crystal	symmetry	system	theory	atomic volume [Å^3/atom]
GeSnO2	P4mm	-	rev-vdW-DF2	16.0
RbBiO2	R-3m	-	revPBE+D3(BJ)	18.7
LiCo2S2O2	Cm	(001) plane strained biaxially by +0.8%	PBEsol	11.8
MgZnO2	P3m1	-3% biaxial strain in the (0001) plane	PBE	12.0